Q: What does HSE06 give for tetragonal Hg2Cd2ZnTe5 (I-4m2)?
A: The calculated minimum vertical gap between the valence and conduction bands is 0.87 eV and the bandgap calculated with spin–orbit coupling (SOC) is 0.57 eV.

Q: What does r2SCAN give for tetragonal In2TeS4 (P42/mcm)?
A: The calculated minimum vertical gap between the valence and conduction bands is 1.76 eV.

Task: estimate the HSE06 result for triclinic SrCaTbBiO6 (P-1) (remark: 4f levels left out).
Answer: calculated minimum vertical gap between the valence and conduction bands 3.95 eV

Q: What does HSE06 give for cubic IrAsSe (P213)?
A: The calculated minimum vertical gap between the valence and conduction bands is 2.53 eV.

Q: What does HSE06 give for monoclinic SrW2O6 (C2/m)?
A: The calculated minimum vertical gap between the valence and conduction bands is 2.62 eV, the bandgap calculated with spin–orbit coupling (SOC) is 2.55 eV, the crystal density is 7.27 g cm⁻³ and the decomposition energy (negative if stable) is 50 meV/atom.

Task: estimate the r2SCAN result for triclinic La2W2O9 (P-1).
Answer: calculated minimum vertical gap between the valence and conduction bands 3.47 eV

Task: estimate the HSE06 result for triclinic K9Y3Si12O32F2 (P-1).
Answer: calculated minimum vertical gap between the valence and conduction bands 6.48 eV

Q: What does r2SCANh give for Al2SiTe (I-42d)?
A: The calculated minimum vertical gap between the valence and conduction bands is 1.70 eV, the bandgap calculated with spin–orbit coupling (SOC) is 1.58 eV, the crystal density is 3.31 g cm⁻³ and the decomposition energy (negative if stable) is 33 meV/atom.

Q: What does HSE06 give for Na2MoO4 (Fd-3m)?
A: The calculated minimum vertical gap between the valence and conduction bands is 6.16 eV, the bandgap calculated with spin–orbit coupling (SOC) is 6.13 eV, the crystal density is 3.61 g cm⁻³ and the decomposition energy (negative if stable) is -107 meV/atom.
Experimentally, it has an optical gap of 4.57 eV (absorption edge from [F(R)hv]^2 plot, UV-Vis diffuse reflectance) and a density of 3.6 g/cm³ (cubic, H1_1 type).

Q: What does r2SCAN give for pyrite FeS2 (Pa-3) (no spin)?
A: The calculated minimum vertical gap between the valence and conduction bands is 0.98 eV.

Q: What does HSE06 give for Sr2Al2SiO7 (P21)?
A: The calculated minimum vertical gap between the valence and conduction bands is 6.21 eV.
In the lab, Sr2Al2SiO7 (tetragonal, P-421m) shows an optical gap of 5.72 eV (powder, host absorption edge, undoped, diffuse reflectance).

Q: What does r2SCAN+rVV10 give for trigonal HfMo2O8 (P-31m) (no spin)?
A: The calculated minimum vertical gap between the valence and conduction bands is 3.72 eV.